Computed values

According to r2SCAN meta-GGA, HfZrO₂Se₂ (P4mm, no. 99) has a formation energy of -2.63 eV per atom.

At the r2SCAN meta-GGA level, Sc₂WAlC₂ (P6₃/mmc, no. 194) shows a formation energy of -0.51 eV per atom.